Simulation summary

amorphous SiO2 surface with an OH density of 4.1 nm⁻², reaction [C2H5O]* + MoO2Cl2 → Cl* + [C2H5O]MoO2Cl at a full inhibitor layer of ethanol (bound by EtOH + OH* → C2H5O* + H2O; 3.4 per nm²), 1.45 nm² cell / optB88-vdW//r2SCAN+rVV10 (remark: not checked against measurements; an unconfirmed saddle; one patch of a glass that a learned potential made; the slab has a lower form) / ETS − E(separated reactants): 0.47 eV / reaction barrier from the adsorbed state: 1.19 eV
amorphous Si3N4, surface groups: 4.3 NH2/nm² + 4.3 NH/nm², reaction N-[C4H8O]* + RuCp2 → N-Ru(C5H5)* + [C4H8O]C5H5* (RuCp2 = bis(cyclopentadienyl)ruthenium) at a full inhibitor layer of butanal (bound by butanal → C4H8O*; 0.9 per nm²), 1.16 nm² cell / optB88-vdW//r2SCAN+rVV10 (remark: not checked against measurements; a higher saddle may lie on the way; from a constrained structure, not a true saddle; its edge-sharing tetrahedra may be unusually reactive; one patch of a glass that a learned potential made; the slab has a lower form) / ETS − E(separated reactants): 2.64 eV / reaction barrier from the adsorbed state: 3.71 eV
bare Ru(0001), reaction RuO4 → RuO3* + O* at a full inhibitor layer of hexafluoroacetylacetone (enol) (bound by Hhfac → C5HO2F6* + ½ H2; 2.5 per nm²), 1.57 nm² cell / optB88-vdW//r2SCAN+rVV10 (remark: not checked against measurements; from a constrained structure, not a true saddle; its electronic state is in doubt; the top may be a constrained point on the way into the layer) / ETS − E(separated reactants): 0.15 eV / ΔETS = ETS(with inhibitor) − ETS(without inhibitor), best site on each surface: 4.72 eV